Simulation summary

amorphous WO3 with 4.1 OH per nm² (a model of tungsten's native oxide) versus methylated amorphous SiO2 (a model of SiOCH), with 2.8 Si-CH3 and 1.4 OH per nm², initial uptake of tricarbonyl(2,3-dimethylbutadiene)ruthenium with no inhibitor, precursor at 10 Pa by transition-state theory on optB88-vdW//r2SCAN+rVV10 (no better than guessing on published processes) (remark: r2SCAN+rVV10 missed its lab check on sticking probabilities; first steps on ideal surfaces, not a film's selectivity; one patch of a glass that a learned potential made; the limits are for a further step that takes 1 s or no time; the slab may have a lower form; this approach missed its lab check on selectivity; uptake on SiOCH may be too low; uptake on oxidised W may be too low) => lower limit of log10 of the uptake rate on oxidised W over that on SiOCH at 150 °C 1.9, lower limit of log10 of the uptake rate on oxidised W over that on SiOCH at 250 °C -1.0, lower limit of log10 of the uptake rate on oxidised W over that on SiOCH at 350 °C -0.7, upper bound of the log10 uptake-rate ratio of oxidised W to SiOCH at 150 °C 6.7, upper bound of the log10 uptake-rate ratio of oxidised W to SiOCH at 250 °C 7.4, upper bound of the log10 uptake-rate ratio of oxidised W to SiOCH at 350 °C 7.4